Computed values

CaIn2SnO6 (space group R3), 6 GPa; optB88-vdW; calculated direct band gap 2.190 eV
RbTlSe (space group R3m), on the lattice of RbTlS; HSE06; calculated direct band gap 2.036 eV
BaMg2PAs (space group P3m1); GW (G₀W₀@HSE06); calculated direct band gap 2.712 eV
Cd2HgZn3Se6 (space group P3m1); revPBE0; calculated direct band gap 1.932 eV
Ca2LaTaO6 (space group R-3); B3LYP; calculated direct band gap 5.872 eV; VRH shear modulus G 66.31 GPa; Young's modulus (Voigt–Reuss–Hill average) 169.9 GPa; c11 241.5 GPa; c12 104.1 GPa; c13 70.21 GPa
Si (space group P2_1/m), 4 GPa; HSE06; calculated direct band gap 0.772 eV [expt.: Si (Fd-3m) at ambient pressure: smallest direct gap = 3.4 eV (300 K)]
La3Au3Bi2SbH3 (space group R3); revTPSS; calculated direct band gap 0.606 eV
AgCuCdGeS4 (space group I-4); r²SCAN; calculated direct band gap 0.699 eV